First-principles data

2H-CuAlO2 (P63/mmc), (11-20) surface, 5.7 Å film by rigid-ion Morse (force field) → surface energy 1.34 J m⁻²
InGaNAs (112̄0) surface (P3m1, #156), 7.5 Å thin film by PET-OMat-S (machine-learned potential) → surface energy 0.43 J m⁻²
wurtzite magnesium telluride (112̄0) surface, 11.4 Å thin film by MACE-MPA-0 (machine-learned potential) → surface energy 0.29 J m⁻²
Zr₂NbMoC₄ (010) surface (C2/m, #12), 6.4 Å thin film by MACE-MPA-0 (machine-learned potential) → surface energy 2.64 J m⁻²
PtPdSi₂ (010) surface (P2₁/m, #11), 5.3 Å thin film by PBEsol → surface energy 1.66 J m⁻²
hcp Zn (P63/mmc), (0001) surface, 12.4 Å film by PBE → surface energy 0.35 J m⁻²; vs experiment: surface energy = 0.575 J/m² (hcp, single crystal, (0001) face, cleavage)
cadmium silicon diarsenide (CdSiAs₂) (R3m, #160), (112̄0) facet, 6.1 Å thin film by MACE-MPA-0 (machine-learned potential) → surface energy 0.23 J m⁻²
VFeB2 (Amm2), (010) surface, 4.5 Å film by SevenNet-0 (machine-learned potential) → surface energy 3.20 J m⁻²
B19 MoIr (Pmma), (001) surface, 4.8 Å film by vdW-DF-cx (remark: doubtful: it includes the strain energy of another functional's geometry) → surface energy 3.18 J m⁻²
AgAl₅ (100) surface (C2/m, #12), 21.0 Å thin film by PBEsol → surface energy 0.97 J m⁻²
CoNiGeSi (Pmc21), (010) surface, 5.9 Å film by PBEsol (remark: doubtful: it includes the strain energy of another functional's geometry) → surface energy 2.20 J m⁻²
rock-salt YSb (Fm-3m), (001) surface, 15.3 Å film by PBEsol → surface energy 0.64 J m⁻²